Formula  Symmetry  Case  Method  Remark  Result  observed
Al3GaPSb3  Pm  -  PET-OMAD-S (machine-learned potential)  -  formation energy -0.19 eV/atom  -
Co2PtNiAlSi  I212121  -  LAK  -  theoretical band gap 0.00 eV  -
GaIrMg  I4mm  (001)-plane biaxial strain: -1%  PET-OMat-S (machine-learned potential)  -  volume 15.5 Å³/atom  -
CaZn4SeTe4  Imm2  -  HSE06 hybrid DFT  -  theoretical smallest direct gap 2.044 eV  -
lithium indate (LiInO2)  I41/amd  -  DFT-LDA  -  volume 10.5 Å³/atom  -
MnSrBaTeO6  F-43m  -  HSE12s  not the ground state  transverse speed of sound in a polycrystal 3.408 km/s; elastic Debye temperature 476.8 K  -
Mo2CSi  P63/mmc  -  r2SCAN meta-GGA  -  density 7.520 g/cm³; mean distance to the nearest neighbour 2.253 Å; lattice constant a 3.104 Å; lattice constant c 12.28 Å; mean distance from the Mo site to its 3 nearest neighbours 2.128 Å  -
Al2BP3  P3m1  -1.5% biaxial strain in the (0001) plane, other dimensions held  DD-PBE0  -  theoretical band gap 1.47 eV  -
ramsdellite titanium(IV) oxide  -  +2.4% (100) biaxial strain, out-of-plane dimension fixed  GFN1-xTB (tight binding)  -  theoretical smallest direct gap 2.074 eV  unstrained TiO2 (anatase, I41/amd): smallest direct gap 3.5 eV
NiMg2  I4/mcm  -  DFT (PBEsol)  -  formation energy -0.14 eV/atom  NiMg2 (hexagonal, P6222): formation enthalpy -12.4 kcal/mol (298 K)
Nb6C2O3N  Cm  -  MACE-MPA-0 (machine-learned potential)  doubtful: it relaxed to a cell whose proportions differ from the given one's by over 8%  volume 11.6 Å³/atom  -
BiSbAs2  R3m  +1% uniaxial strain along [1-100]  HSE06+D3(BJ)  -  theoretical band gap 0.00 eV  -
CoPdW  Cmcm  -  r2SCAN meta-GGA  -  density 14.51 g/cm³; mean distance to the nearest neighbour 2.560 Å; lattice constant a 2.696 Å; lattice constant b 13.87 Å; lattice constant c 4.276 Å; mean distance from the Co site to its 12 nearest neighbours 2.613 Å  -
CuKCl2  I-42d  -  MS1  -  hole mass (harmonic mean over directions) 2.208 m_e  -
Al4GaInP2Sb4  Cm  -  GAM  -  volume 28.1 Å³/atom  -
Cr2Ti  Fd-3m  (001)-plane biaxial strain: +3%  optB86b-vdW  without LO-TO splitting  highest zone-center phonon frequency 400 cm-1  -
InGaZnO4  R3m  at 2.5 GPa  PET-OMAD-S (machine-learned potential)  -  mean lattice thermal conductivity at 300 K 18.62 W/(m K); lattice thermal conductivity across the c axis at 300 K 22.52 W/(m K); lattice thermal conductivity along the c axis at 300 K 10.82 W/(m K); mean lattice thermal conductivity at 300 K with a single isotope of each element 19.12 W/(m K)  -
RhGeO4  Cmmm  -  vdW-DF3-opt1  -  volume 10.0 Å³/atom  -
A-lanthanum sesquioxide  -  sheared by +3.6% between the [1-100] and [0001] axes  SCAN  -  energy relative to the unstrained cell 4.178 meV/atom; shear stress 2.329 GPa  -
NbWGeC3  P3m1  -  r2SCAN meta-GGA  -  lowest optical phonon at the zone centre (negative if imaginary) 89.37 cm⁻¹  -
Zn4ScSr  Pmmm  -  r2SCAN meta-GGA  -  lowest optical phonon at the zone centre (negative if imaginary) 85.95 cm⁻¹  -
KGaO2  P-3m1  -  DFT (PBEsol)  -  mean electron effective mass 0.32 m_e  -
AgBSeS  Cc  -  PBEsol0  -  energy of mixing from AgBS2 and AgBSe2 in the C2/c structure -0.101 meV/atom  -
TiHf2S2Se4  C2  -  DFT-LDA  doubtful: it includes the strain energy of another functional's geometry  formation energy -1.35 eV/atom  -
double perovskite WFeBa2O6  Fm-3m  -  v2-sregTM  -  net magnetic moment 0.40 μB/atom  -
FeBi2  Pnnm  -  BEEF-vdW  -  net magnetic moment 0.56 μB/atom  -
GaNb5  P2/m  +1.5% [100] uniaxial strain  r2SCAN meta-GGA  -  lattice constant a 4.539 Å; lattice constant b 3.424 Å; lattice constant c 7.147 Å; density 8.424 g/cm³; mean distance to the nearest neighbour 2.807 Å; shortest distance from Nb to its first shell of neighbours 2.769 Å  -
CoPdFe2Mn2  P2/m  -  MACE-MPA-0 (machine-learned potential)  -  volume 12.3 Å³/atom  -
SnTi2S5Se  P3m1  in the unit cell of Hf2SnS5Se  rVV10  doubtful: the gap is so narrow that the bands may be crossed or inverted  theoretical smallest direct gap 0.103 eV  -
PtIr3Si4  P4/mmm  -  PET-OMAD-S (machine-learned potential)  -  elastic constant C44 19.26 GPa; Poisson's ratio (Hill average) 0.425; longitudinal speed of sound in a polycrystal 4.608 km/s; transverse speed of sound in a polycrystal 1.666 km/s; elastic Debye temperature 237.5 K  -
Au2Cu  C2/m  in the unit cell of PdAu2  r2SCAN meta-GGA  -  mean distance to the nearest neighbour 2.769 Å; mean distance from the Cu site to its 12 nearest neighbours 2.854 Å  -
TaSi2C3  I-4m2  -  WC  -  density of states within about 0.2 eV of the Fermi level 0.362 states/eV per atom  -